First-principles data

At the RPBE level, Pt_5 on TiN(111) whose next N layer is fully replaced by NH (before reaction with the surface) (remark: the same calculation in r2SCAN+rVV10 missed its lab check; a lower flat form between the capping groups may have been missed; a larger cell may hold a lower, longer shape; rests on an intact structure that is metastable against reacting with the surface; an idealized termination) shows an energy of the heaped or upright form less the flat-lying form of -0.55 eV.

According to r2SCAN+rVV10, Rh_3 on the (101) surface of α-cristobalite SiO2 bearing 4.9 Cl atoms per nm² (before reaction with the surface) (remark: this method missed its lab check; rests on an intact structure that is metastable against reacting with the surface; the flat form may be barely stable, or a saddle; the heaped form may be barely stable, or a saddle) has an energy of the heaped or upright form less the flat-lying form of -0.02 eV.